Computed values

crystal & system & theory & remark & nearest-neighbor distance of the projectile at t = 0.8 fs [angstrom] & nearest-neighbor distance of the projectile at t = 5 fs [angstrom] & nearest-neighbor distance of the projectile at t = 9.2 fs [angstrom] & nearest-neighbor distance of the projectile at t = 13.4 fs [angstrom] & nearest-neighbor distance of the projectile at t = 17.7 fs [angstrom] & nearest-neighbor distance of the projectile at t = 22.7 fs [angstrom] \\
\hline
hydroxylated m-HfO₂(1̄11) slab, 2.3 OH nm⁻² terminal and 2.3 OH nm⁻² bridging, after exchanging 4.6 OH per nm² for F & one impact of a neutral 50 eV Ar atom, normal incidence at 0 K, aimed 0.1 Å off the highest Hf, the path missing an F 0.6 Å above the top by 1.88 Å and an Hf 0.4 Å below the top by 0.10 Å, z measured downward from the host's highest atom, negative above it & r2SCAN molecular dynamics & the pseudopotentials make the closest collision's repulsion too high; one trajectory, not a mean & 3.94 & 3.39 & 2.87 & 2.42 & 1.80 & 1.37 \\